Computed values

hexagonal VSi2, (0001) slab, 6.4-Å-thick slab; PET-OMat-S (machine-learned potential); surface energy γ: 2.0 J/m^2
rutile GeO2 in P4_2/mnm, (100) slab, 6.6-Å-thick slab; HSE06@PBE; electron affinity (EA): 5.8 eV
In2BiTe3 in P-3m1; MACE-MPA-0 (machine-learned potential); isotropic shear modulus μ (Hill approximation): 13.35 GPa; modulus of elasticity (Hill average): 35.31 GPa; C11: 51.20 GPa; C12: 21.42 GPa; C13: 27.00 GPa; C33: 45.39 GPa
ordered AlP0.75Sb0.25 in P1, Ge on the P site (GeP) (site 2 of 3), 1 in every 12 substituted; LDA (remark: doubtful: it includes the strain energy of another functional's geometry); ΔE_sub: 1.9 eV